Simulation summary

Ti3AuC2 (titanium gold carbide) (P6_3/mmc) / DFT (r2SCAN) / Ti–C nearest-neighbor distance 2.08 angstrom / Ti–Au nearest-neighbor distance 2.87 angstrom
BaNi2Cu3 (Cmcm) / DFT (r2SCAN) / Ni–Cu nearest-neighbor distance 2.42 angstrom / Ba–Cu nearest-neighbor distance 3.08 angstrom